DFT results

| Compound | Space group | Case | Functional | Theoretical band gap Eg [eV] | experiment |
|---|---|---|---|---|---|
| orthorhombic Ga3AsSb2 | Imm2, no. 44 | - | PBE0 | 1.34 | - |
| trigonal Sc2AlN3 | P-3m1, no. 164 | +2% strain along [11-20], no Poisson relaxation | hybrid DFT (HSE06) | 1.32 | - |
| Zn2SSe | P3m1 | +3% biaxial strain in the (0001) plane, other dimensions held | rVV10 | 1.04 | - |
| tetragonal ordered Rb0.6Na0.4Br | I4/mmm, no. 139 | under 2 GPa | DFT-PBEsol | 3.92 | - |
| rhombohedral scandium orthoaluminate | R32, no. 155 | - | GW (G0W0 from PBEsol) | 6.94 | - |
| TiO2 | P6222 | - | HSE03 | 4.81 | TiO2 (phase not stated): band gap 3.0 eV (bulk) |
| K2TaNbO6 | R3m | - | HSE06@PBE | 4.08 | KTa0.5Nb0.5O3 (alloy): band gap 3.6 eV |
| cubic Zn3AsSb | Pm-3m, no. 221 | - | DFT (r2SCAN) | 0.00 | - |